Computed values

HSE06 on r2SCAN geometries gives cubic SrTiO3 (Pm-3m) with Cl/(Cl+O) = 2.08% (1.0×10²¹ cm⁻³) (periodic array of neutral dopants, at the undoped r2SCAN lattice, no spin-orbit coupling) (remark: not checked against measurements) a computed EC − EV of the undoped host of 3.306 eV.
HSE06 on r2SCAN geometries gives crystalline InGaZnO4 (R3m) at a substitutional Ta doping level of 1.4×10²¹/cm³ (Ga-site fraction 11.1%) (crystal with Ga and Zn in separate layers, periodic array of neutral dopants, at the undoped r2SCAN lattice, site symmetry m, no spin-orbit coupling) (remark: not checked against measurements) a computed EC − EV of the undoped host of 2.995 eV.
HSE06 on r2SCAN geometries predicts that GaSb (F-43m) with C on 6.25% of the Ga sites (1.1×10²¹ cm⁻³) (periodic array of neutral dopants, at the undoped r2SCAN+rVV10 lattice, no spin-orbit coupling) (remark: not checked against measurements) has a computed EC − EV of the undoped host of 0.838 eV.
HSE06 on r2SCAN geometries predicts that crystalline AlSb (F-43m) containing 6.25 Si_Al impurities per hundred Al sites (1.1×10²¹ cm⁻³) (periodic array of neutral dopants, at the undoped r2SCAN+rVV10 lattice, no spin-orbit coupling) (remark: not checked against measurements) has a computed EC − EV of the undoped host of 1.738 eV.